Calculated properties

revPBE gives a (11-20)-oriented Co1 O1 Pt1 Se1 surface (space group R3m) (7.9 Å film) (remark: doubtful: it includes the strain energy of another functional's geometry) a surface energy of 0.36 J m-2.
MACE-MPA-0 (machine-learned potential) predicts that a neutral Al vacancy (4-fold site) in Al2NP (space group R3m) (28-atom cell, from the pure elements) has a defect formation enthalpy ΔH_f of 2.28 eV.
DFT-PBEsol gives a (11-20)-oriented S2 Sc1 Tl1 surface (space group P6₃/mmc) (7.5 Å film) an ionisation energy of 4.77 eV.
PET-OMat-S (machine-learned potential) predicts that Sc3In5BAl3N12 (space group P31m) has a Hill-averaged shear modulus G_H of 60.84 GPa, a polycrystalline Young's modulus (Hill) of 160.3 GPa, a C11 of 245.9 GPa, a C12 of 103.6 GPa, a C13 of 94.52 GPa and a C33 of 237.8 GPa.
DFT-PBE predicts that a (001)-oriented rutile GeO₂ surface (4.3 Å film) has an E_vac − E_CBM of 6.18 eV.
DFT-PBEsol gives a (110)-oriented Ru2 Ta1 Ti1 surface (space group P4/mmm) (4.3 Å film) a ⟨d_NN⟩ of 2.549 Å, a film thickness (nucleus to nucleus) of 2.168 Å and a minimum nearest-neighbour distance of 2.545 Å.
DFT (LDA) gives a 2D sheet of Cl6 Pb1 Ti1 (space group R3) (1 layer) a cleavage energy E_cl of 0.19 J m-2.
DFT-PBEsol predicts that a neutral Cu vacancy in WMoCuAl5 (space group P4/mmm) (32-atom cell) has a DOS within ~0.4 eV of E_F of 0.191 states/eV per atom.